According to DFT (r2SCAN), Ru1 Si2 Y1 in P2_1/m, #11 has a density of 5.79 g/cm³, an energy relative to the most stable decomposition products of -2 meV atom⁻¹, an E_coh of 5.84 eV atom⁻¹ and an electronic DOS g(E_F) of 0.37 per eV per atom.
According to DFT (r2SCAN), As27 Au1 Ga26 in F-43m, #216 has a density of 5.43 g/cm³, an energy relative to the most stable decomposition products of 24 meV atom⁻¹, an E_coh of 3.28 eV atom⁻¹ and an electronic DOS g(E_F) of 0.18 per eV per atom.
According to r²SCAN+rVV10, half-Heusler LaPdBi has a density of 9.23 g/cm³, an energy relative to the most stable decomposition products of -83 meV atom⁻¹ and an E_coh of 4.83 eV atom⁻¹.
At the DFT (r2SCAN) level, Cu2 Ni3 Tb1 in P6/mmm, #191 shows a density of 9.38 g/cm³, an energy relative to the most stable decomposition products of 6 meV atom⁻¹ and an electronic DOS g(E_F) of 0.65 per eV per atom.